Simulation summary

Crystal & Space group & experiment & Method & Shear modulus [GPa] & Young's modulus [GPa] & Poisson ratio & Density [g/cm³] & Hydrostatic bulk modulus [GPa] & Universal anisotropy index \\
\hline
tetragonal MgNiRh2 & P4/mmm & - & r²SCAN & 72.7 & 192 & 0.32 & 9.00 & 175 & 2.1 \\
orthorhombic Ga2Ru & Fddd & - & r²SCAN & 100 & 254 & 0.26 & 9.51 & 177 & 0.23 \\
cubic FeSe2 & Pa-3 & density 7.34 g/cm³ (dzharkenite, pyrite type, from X-ray cell); FeSe2 (marcasite type (ferroselite), Pnnm): bulk modulus 114.1 GPa (single crystal, 298 K, third-order Birch-Murnaghan fit, pressure derivative fixed at 4.6, X-ray diffraction under pressure) & r²SCAN & 108 & 251 & 0.16 & 7.39 & 124 & 0.20 \\
monoclinic AlIr2Y2 & C2/c & - & r²SCAN & 38.4 & 104 & 0.36 & 9.61 & 123 & 0.37 \\